1. SnGe3SeTe3 in Cm, under biaxial strain of -1% in the (001) plane: GGA-PBE energy relative to the unstrained cell 1.707 meV/atom, mean in-plane stress, positive in tension -0.934 GPa
2. TiVGeSi3 in C2, -3.6% uniaxial strain along [100]: SevenNet-l3i5 (machine-learned potential) energy relative to the unstrained cell 10.84 meV/atom, uniaxial stress, positive in tension -7.124 GPa
3. PtPdZn2 in Pmmm, under biaxial strain of -1% in the (001) plane: PET-OMAD-S (machine-learned potential) energy relative to the unstrained cell 2.349 meV/atom, mean in-plane stress, positive in tension -2.729 GPa
4. InGa6Sb7 in R3m, +2% [11-20] uniaxial strain: PET-OMAD-S (machine-learned potential) energy relative to the unstrained cell 2.266 meV/atom, uniaxial stress, positive in tension 1.241 GPa
5. HfPtSe4 in P2/m, under biaxial strain of +3% in the (100) plane: PBE+D3(BJ) energy relative to the unstrained cell 13.38 meV/atom, mean in-plane stress, positive in tension 3.198 GPa
6. hexagonal GdH3O3, under biaxial strain of -1% in the (0001) plane: MACE-MPA-0 (machine-learned potential) energy relative to the unstrained cell 0.496 meV/atom, mean in-plane stress, positive in tension -0.837 GPa
7. Sn2Ge2SSe3 in R-3m, +2.4% equibiaxial strain in (0001), other strain components zero: GGA-PBE energy relative to the unstrained cell 10.34 meV/atom, mean in-plane stress, positive in tension 2.661 GPa
8. In2PAs in P-4m2, +1.6% equibiaxial strain in (110), other strain components zero: GFN1-xTB (tight binding) energy relative to the unstrained cell 5.345 meV/atom, mean in-plane stress, positive in tension 1.908 GPa